Computed values

compound	theory	barrier [eV]	net energy change on reaction [eV]
C₂F₄ release from (H₃C)₃Si-CF₂CF₃	CCSD(T) at the basis limit	2.606	0.156
the reaction of two HF with F2(HO)Si-OCH3	OrbMol (a learned potential, on PBE0 structures)	-0.117	-0.265
the reaction of two HF with F3Si-OH	MP2 (PySCF)	0.044	-0.270
reaction HF + F₂(HO)Si–OCH₃ → products	CCSD(T) at the basis limit	0.600	-0.275
C2F4 leaving H(H3C)2Si-CF2CF3	ωB97M-V (PySCF)	2.349	0.262
COF₂ release from H₃Si-OCF₃	OrbMol (a learned potential, on PBE0 structures)	1.395	-0.032
CF₂ release from F₃Si-CF₃	OrbMol (a learned potential, on PBE0 structures)	1.165	0.461